DFT results

* an N dangling bond (backed by two Si) with added H near the interface of Si3N4 on the polar faces of Al0.25Ga0.75N, 4.6 Å into the amorphous Si3N4 from interface 2, the N face, (000-1), of Al0.25Ga0.75N against Si3N4: hybrid DFT (HSE06) (remark: one site in one model; the defect moves or rebonds away from this site; a lower structure may be missing; not checked against measurements) energy gained by binding H, relative to interstitial H 5.7 Å into a-Si$_{3}$N$_{4}$, for E$_{F}$ at the Al$_{0.25}$Ga$_{0.75}$N valence-band edge -0.95 eV